First-principles data

Compound  Space group  System  Functional  Remark  Result  experiment
TaTi2NbO8  Pmmm, No. 47  -  MACE-MPA-0 (machine-learned potential)  doubtful: the cell and its end members may not have kept one structure  excess enthalpy over a mechanical mixture of Pmmm TaNb3O8 and Pmmm TaTi3O8 -0.394 meV/atom  -
nickel germanide  -  (001) film, slab thickness of about 9 Å  optB86b-vdW  -  vacuum work function 4.68 eV  -
PdAu  -  (11-20) film, ~8 Å thick, outermost Au replaced by Cu  DFT-PBEsol  -  electronic density of states near the Fermi level (within about 0.2 eV) 0.870 states/eV per atom  -
Cu3Sn  P63/mmc, No. 194  neutral Cu on the Sn site, 24 atoms/cell  BLYP  -  electronic density of states near the Fermi level (within about 0.4 eV) 0.284 states/eV per atom  -
Hf2N2O (0 0 1) surface  C2/c, No. 15  7.2 Å thick layer  DFT-PBEsol  -  E_vac − E_VBM 7.13 eV  -
Si2SnGe  P4/mmm, No. 123  -  DFT-PBE  -  cell volume per atom 20.5 Å^3/atom  -
MnP-type palladium monosilicide (0 1 0) surface  -  3.5 Å thick layer  DFT-PBEsol  -  average nearest-neighbor distance 2.328 Å; separation of the film's two opposite outermost atomic planes 1.458 Å; shortest nearest-neighbor distance 2.328 Å  -
zinc-blende GaP  F-43m  (110) surface, 7.8 Å film  DFT-PBE  -  CBM depth below vacuum 4.08 eV  electron affinity 3.45 eV (single crystal, (110) face, cleaved surface, approximate preliminary value, photoemission)
PbSiGe2  R3m, No. 160  -  PET-OMat-S (machine-learned potential)  -  K_0 46 GPa  -
Cs5RbAu2Ge8  Pm, No. 6  -  DFT-PBEsol  -  average distance from Rb to its 12 nearest neighbors 3.814 Å; average distance from Cs to its 12 nearest neighbors 3.860 Å  -
gallium telluride  -  sheet  DFT-HSE06  -  CBM depth below vacuum 3.15 eV  -
Sc3In2GaN6  P3m1  -  DFT (LDA)  -  m_h* (harmonic average over directions) 0.589 m0; excess enthalpy over a mechanical mixture of P3m1 ScInN2 and P3m1 ScGaN2 15.18 meV/atom  -